2H-AgCoO2 (P63/mmc), (11-20) surface, 5.8 Å film by HSEsol (remark: doubtful: the step to a band edge, which was taken from another method's bands, may not hold here) -> conduction band minimum below the vacuum level 3.89 eV
Zn<sub>4</sub>MgS<sub>4</sub>Se(11-20) (R3m, no. 160), 3.9 Å film by DFT (PBE) -> theoretical band-gap energy 2.99 eV
Zn<sub>3</sub>CdMg<sub>2</sub>O<sub>6</sub>(10-10) (P31m, no. 157), 9.9 Å film by DFT (PBEsol) -> mean distance to the closest neighbouring atom 1.942 angstrom, slab thickness between the outermost nuclei 8.667 angstrom, closest atom–atom distance 1.866 angstrom
CoPdNi (P3m1), (11-20) surface, 6.5 Å film by revPBE (remark: doubtful: it includes the strain energy of another functional's geometry) -> specific surface energy 1.84 J/m2
HgGeSe<sub>2</sub> (Pmn2<sub>1</sub>, no. 31) by DFT (PBEsol) -> softest optical mode frequency at q = 0 (negative if unstable) 30.55 1/cm
tetragonal HfSrO<sub>3</sub> (I4/mcm, no. 140) by DFT (PBEsol) -> theoretical band-gap energy 4.15 eV; vs measured: HfSrO3 (cubic perovskite, Pm-3m): band gap 6.1 eV
Pb5S3Se2 (Immm), (010) surface, 9.2 Å film by DFT (r2SCAN) -> mean distance to the closest neighbouring atom 2.925 angstrom, slab thickness between the outermost nuclei 6.031 angstrom, closest atom–atom distance 2.871 angstrom
InGa3Al2P6 (P-4m2), neutral Al-on-P antisite (site 1 of 3), 24-atom cell, from the pure elements by DFT (PBE) (remark: doubtful: it includes the strain energy of another functional's geometry) -> E<sub>form</sub> 3.65 eV